Calculated properties

Task: estimate the MACE-MPA-0+D3(BJ) (machine-learned potential) result for strontium zinc oxide (SrZnO2) [R-3m].
Answer: lowest optical phonon frequency at Γ (imaginary shown as negative) 124.7 cm-1

Q: What does r2SCAN give for a (100) film of CdCoOS (about 11 Å thick (on the ordered crystal's own axes), with Ca for the outermost Cd) (remark: doubtful: the cells may differ in a second way, such as a distortion that only some of them made, so their differences needn't come from the stated change)?
A: The WF is 4.35 eV.

Task: estimate the r2SCAN result for the (101) surface of FeIn2S4 [I-42m] (14.8 Å film) (remark: doubtful: it includes the strain energy of another functional's geometry).
Answer: surface energy per unit area 0.59 J m-2

Task: estimate the TASK result for the (010) surface of lead hafnium oxide (PbHfO3) [P2_1/m] (5.1 Å film).
Answer: E_vac − E_CBM 0.95 eV

Q: What does SevenNet-l3i5+D3(BJ) (machine-learned potential) give for a substitutional silicon impurity at the tin site in stannite-type SnCdCu2S4 (1 in 4)?
A: The substitutional energy is -0.72 eV.

Q: What does PBEsol give for intermetallic MgCdTa2Cu8 [P-4m2]?
A: The V/N is 13.5 Å^3/atom.

Q: What does vdW-DF-C09 give for the intermetallic ZrNbRu2 (110) surface [Fm-3m] (9.0 Å film) (remark: doubtful)?
A: The density of states N(E) averaged over approximately E_F ± 0.2 eV is 0.619 states/eV per atom.

Task: estimate the PBEsol result for the (11-20) surface of Na2SrO2 [P-3m1] (11.2 Å film).
Answer: surface energy per unit area 0.87 J m-2

Task: estimate the PBEsol result for the Mn3Ba2As2O2 (100) surface [I4/mmm] (5.9 Å film) (remark: not the ground state).
Answer: surface energy per unit area 1.05 J m-2

Q: What does PBEsol give for intermetallic La4RuIr [Cmmm]?
A: The density of states N(E) averaged over approximately E_F ± 0.2 eV is 0.676 states/eV per atom.

Task: estimate the PBEsol result for intermetallic CuNi2In [Cmcm].
Answer: V/N 12.8 Å^3/atom

Q: What does MS1 give for the intermetallic YScPd2Ga2 (11-20) surface [P-3m1] (8.8 Å film)?
A: The WF is 4.06 eV.

Task: estimate the PBEsol result for the Ir2LaGeSi (100) surface [I4mm] (16.5 Å film).
Answer: surface energy per unit area 1.79 J m-2

Q: What does r2SCAN give for the Sc2SbTe (11-20) surface [P6_3/mmc] (6.1 Å film)?
A: The density of states N(E) averaged over approximately E_F ± 0.2 eV is 0.650 states/eV per atom.

Task: estimate the HSE06 result for a neutral silver self-interstitial in intermetallic Mg4La2RhAg [Amm2] (32-atom cell, from the pure elements) (remark: doubtful: it includes the strain energy of another functional's geometry).
Answer: E_form 0.52 eV

Q: What does HSE06 give for the intermetallic Mg4Ag3Sn (11-20) surface [R-3m] (9.5 Å film) (remark: doubtful)?
A: The density of states N(E) averaged over approximately E_F ± 0.2 eV is 0.307 states/eV per atom.

Task: estimate the MACE-MPA-0 (machine-learned potential) result for a substitutional selenium impurity at the bromine site in ThBrCl [P2_1/m] (1 in 8) (remark: doubtful: it includes the strain energy of another functional's geometry).
Answer: substitutional energy 0.53 eV

Task: estimate the HSE06+D3(BJ) result for a neutral Sb-on-Se antisite (site 1 of 4) in Sb6S2Se4Te3 [P1] (30-atom cell).
Answer: calculated largest gap near E_F 0.268 eV and calculated E_LUMO − E_HOMO 0.000 eV

Task: estimate the HSE06 result for hafnium iron nickel silicide (HfFeNiSi2) [I-4m2].
Answer: density of states N(E) averaged over approximately E_F ± 0.4 eV 0.305 states/eV per atom

Task: estimate the optB88-vdW result for FeMn2C6N6 [P-31m].
Answer: maximum site-projected spin moment 4.393 μB

Task: estimate the HSE06 result for neutral antisite niobium on the titanium sublattice (site 2 of 2) in titanium niobium molybdenum carbide (Ti6NbMoC4) [R3m] (24-atom cell).
Answer: density of states N(E) averaged over approximately E_F ± 0.4 eV 0.491 states/eV per atom

Q: What does r2SCAN+SOC give for intermetallic Ba2Ag4Zn3Ga [C222]?
A: The density of states N(E) averaged over approximately E_F ± 0.4 eV is 0.488 states/eV per atom.

Q: What does HSEsol give for YGaN2 [P3m1]?
A: The calculated band gap is 2.02 eV.

Task: estimate the r2SCAN result for barium magnesium copper arsenide (Ba2MgCu3As4) [P-4m2].
Answer: cell length a 4.473 Å and lattice constant c 10.47 Å